DFT results

Si0.5Ge0.5(100)-(2×1), with one Cl on each dimer atom, etch step (*Ge)(*GeCl)(*Si)SiCl + HCl(g) → (*Ge)(*GeCl)SiCl2 + *SiH (HCl breaking the Si-Si back bond), surface area of 1.22 nm² per cell / transition-state theory on r2SCAN+rVV10 (remark: this method missed its lab check on barriers; one random arrangement of the alloy) / log10 r (r in s⁻¹ per free site) from the gas phase at 1 Torr, 25 °C: -21.4 / log10 r (r in s⁻¹ per free site) from the gas phase at 1 Torr, 250 °C: -11.0 / log10 r (r in s⁻¹ per free site) from the gas phase at 1 Torr, 600 °C: -5.3 / log10 of the unimolecular rate constant in s⁻¹ at 25 °C, adsorbed state to transition state: -15.0 / log10 of the unimolecular rate constant in s⁻¹ at 250 °C, adsorbed state to transition state: -3.7
OH-terminated α-cristobalite SiO2(101), 4.9 single SiOH/nm², reaction O-GaMe2* + O3 → O-GaMe(CH2-OOOH)* (oxidant's insertion; following O-H* + GaMe3 → O-GaMe2* + CH4; the grafted Ga is bonded to one O and one OH of the surface), A = 1.63 nm² per surface cell / transition-state theory on r2SCAN+rVV10 (remark: not checked against measurements; one determinant describes ozone poorly) / log10 r (r in s⁻¹ per free site), from the gas phase at 1 Torr and 100 °C: -0.5 / log10 r (r in s⁻¹ per free site), from the gas phase at 1 Torr and 200 °C: 0.0 / log10 r (r in s⁻¹ per free site), from the gas phase at 1 Torr and 300 °C: 0.3 / log10 r (r in s⁻¹ per free site), from the gas phase at 1 Torr and 400 °C: 0.6
otherwise H-covered Si(001)-2×1 with unrebonded SB steps, reaction SiH4(g) → SiH3* + H* (dissociative adsorption) at two neighbouring atoms of a step's edge (bare Si and bare Si), 4.73 nm² cell / transition-state theory on HSE06-D3(BJ)//r2SCAN+rVV10 (remark: r2SCAN+rVV10 missed its lab check on barriers; a spin crossing wasn't calculated) / log10 r (r in s⁻¹ per free site), from the gas phase at 1 Torr and 400 °C: 3.6 / log10 r (r in s⁻¹ per free site), from the gas phase at 1 Torr and 600 °C: 3.4 / log10 r (r in s⁻¹ per free site), from the gas phase at 1 Torr and 800 °C: 3.4 / log10 r (r in s⁻¹ per free site), from the gas phase at 1 Torr and 1000 °C: 3.4 / log10 of the rate coefficient in s⁻¹ for crossing the barrier out of the adsorbed state at 400 °C: 9.9 / log10 of the rate coefficient in s⁻¹ for crossing the barrier out of the adsorbed state at 600 °C: 10.1
otherwise H-passivated Ge(001)-2×1 surface, reaction SiH3CH3(g) → SiH3* + CH3* (dissociative adsorption) at the two atoms of one dimer (bare Ge and bare Ge), A = 2.56 nm² per surface cell / transition-state theory on RPBE//r2SCAN+rVV10 (remark: r2SCAN+rVV10 missed its lab check on barriers) / log10 r (r in s⁻¹ per free site), from the gas phase at 1 Torr and 300 °C: -14.2 / log10 r (r in s⁻¹ per free site), from the gas phase at 1 Torr and 400 °C: -11.9 / log10 r (r in s⁻¹ per free site), from the gas phase at 1 Torr and 500 °C: -10.1